DFT results

We ran harmonic transition-state theory on optB88-vdW//rev-vdW-DF2 on the reaction Ti(CH3CH(CH3)O)4* → Ti(CH3CH(CH3)O)3(CH3C(CH3)O)* + H* on Si-terminated C54-TiSi2(111) (remark: the same calculation in rev-vdW-DF2 missed its lab check on barriers; DFT didn't follow the whole path) and found that its 200 °C forward rate constant, log10(k/s⁻¹) is 2.4, its 300 °C forward rate constant, log10(k/s⁻¹) is 4.2, its 400 °C forward rate constant, log10(k/s⁻¹) is 5.5, its lg(k_rev/s⁻¹) at 300 °C, site-normalised, unit coverages is 9.1 and its log10 of the reactive uptake coefficient per gas-surface collision at T = 300 °C is -0.1.
When CCC adsorbed on Si-terminated ZrSi2(021) (axes c < a < b) is calculated with RPBE//rev-vdW-DF2 (remark: the same calculation in rev-vdW-DF2 missed its lab check), the formation energy ΔE_f with respect to gaseous CH4 and H2 is 5.54 eV.